Simulation summary

## LaRhPt4 (Cmmm)
r²SCAN results
electrons per atom (filled shells, La 5d): 2.0
band centre from the Fermi level (filled shells, La 5d): -3.21 eV
electrons per atom (filled shells, La 4f): 0.2
band centre from the Fermi level (filled shells, La 4f): -2.09 eV
electrons per atom (filled shells, Rh 4d): 8.3
band centre from the Fermi level (filled shells, Rh 4d): -2.39 eV

## Sc2Rh3Si5 (Ibam)
r²SCAN results
electrons per atom (filled shells, Sc 3d): 1.9
band centre from the Fermi level (filled shells, Sc 3d): -2.23 eV
electrons per atom (filled shells, Rh 4d): 8.4
band centre from the Fermi level (filled shells, Rh 4d): -3.73 eV
electrons per atom (filled shells, Si 3p): 2.8
band centre from the Fermi level (filled shells, Si 3p): -4.25 eV